First-principles data

When NaSc2BiO6 (space group #146) is calculated with PBEsol, the elastic constant C33 is 180.4 GPa, the elastic constant C44 is 55.74 GPa, the Poisson's ratio (Hill average) is 0.298, the longitudinal speed of sound in a polycrystal is 6.036 km/s, the transverse speed of sound in a polycrystal is 3.236 km/s and the elastic Debye temperature is 460.6 K.
When HfW3C2N2 (space group R-3m) is calculated with PBEsol, the elastic constant C33 is 409.5 GPa, the elastic constant C44 is 138.2 GPa, the Poisson's ratio (Hill average) is 0.398, the longitudinal speed of sound in a polycrystal is 5.345 km/s, the transverse speed of sound in a polycrystal is 2.202 km/s and the elastic Debye temperature is 338.1 K.
When Sc4AuCu2Ga (space group R-3m) is calculated with HSE06, the elastic constant C33 is 185.8 GPa, the elastic constant C44 is 43.48 GPa, the Poisson's ratio (Hill average) is 0.284, the longitudinal speed of sound in a polycrystal is 4.938 km/s, the transverse speed of sound in a polycrystal is 2.713 km/s and the elastic Debye temperature is 341.3 K.
When Sc3SnN2 (space group #194) is calculated with HISS, the elastic constant C33 is 305.0 GPa, the elastic constant C44 is 103.6 GPa, the Poisson's ratio (Hill average) is 0.203, the longitudinal speed of sound in a polycrystal is 7.510 km/s, the transverse speed of sound in a polycrystal is 4.583 km/s and the elastic Debye temperature is 614.0 K.
When Zr3NbAl2C2 (space group P3m1) (on the lattice of Zr3NbIn2C2) is calculated with PBEsol, the elastic constant C33 is 188.5 GPa, the elastic constant C44 is 87.37 GPa, the Poisson's ratio (Hill average) is 0.183, the longitudinal speed of sound in a polycrystal is 6.428 km/s, the transverse speed of sound in a polycrystal is 4.002 km/s and the elastic Debye temperature is 508.4 K.
We ran r²SCAN+rVV10 on SrH2S2 (space group P-3m1) and found that its elastic constant C33 is 20.20 GPa, its elastic constant C44 is 7.75 GPa and its Poisson's ratio (Hill average) is 0.304.
We ran PBEsol on Rb5AgO2Te (space group P4/mmm) and found that its elastic constant C33 is 47.04 GPa, its elastic constant C44 is 6.44 GPa, its Poisson's ratio (Hill average) is 0.308, its longitudinal speed of sound in a polycrystal is 2.991 km/s, its transverse speed of sound in a polycrystal is 1.576 km/s and its elastic Debye temperature is 163.1 K.
We ran r²SCAN on BiGaSeO6 (space group #149) (at the lattice parameters of BiGaTeO6) and found that its elastic constant C33 is 166.8 GPa, its elastic constant C44 is 60.44 GPa, its Poisson's ratio (Hill average) is 0.277, its longitudinal speed of sound in a polycrystal is 5.513 km/s, its transverse speed of sound in a polycrystal is 3.061 km/s and its elastic Debye temperature is 433.2 K.